DFT results

L12 AuCu3 [Pm-3m], Zn substituting for Cu, 1 in 24 | GGA-PBEsol (remark: doubtful) | substitutional energy: -0.3 eV
Sn1 Ti2 [P63/mmc], Ag atom occupying a Sn lattice site (Ag(Sn)), 1 in 12 | HSE06 (remark: doubtful) | substitutional energy: 1.8 eV